First-principles data

formula, space group, case, theory, result
VRh3, Pm-3m, "(311) surface, 4.5 Å film", r2SCAN+D3(BJ), WF 4.9 eV
Pb2SSe(110) surface, "I41/amd, #141", 10.6 Å film, optB88-vdW, conduction band minimum below the vacuum level 4.4 eV